Q: What does Stillinger-Weber (force field) give for HgZn2Te3 (space group P3m1)?
A: The bulk modulus K is 49 GPa.

Q: What does PET-OMat-S (machine-learned potential) give for GaSr₄LiAs₄ (space group Cm, #8)?
A: The bulk modulus K is 36 GPa.